1. CpH on the Al/Ir-terminated IrAl(110) surface: rev-vdW-DF2 zero-point energy change on adsorption 0.06 eV, net Bader charge on the adsorbate -0.41 e, work function change on adsorption (one adsorbate per 1.02 nm²) -0.93 eV, highest harmonic wavenumber of the adsorbate 3069 cm-1